C_i near the interface of nitrided SiO2 with polar-face 4H-SiC, 1.2 Å into the amorphous SiO2 from interface 1, the Si face, (0001), of 4H-SiC against nitrided SiO2, bonded to 1 C + 1 H at charge +2, bonded to 1 C + 1 H + 2 Si at charge -2 | HSE06 (remark: one site in one model; the defect moves or rebonds away from this site) | net spin moment (charge state -2): 0.00 μB | length of the C atom's shortest bond, to H (charge state -2): 1.080 Å | intrinsic atomic orbital (IAO) charge of the C atom (charge state -2): -0.68 e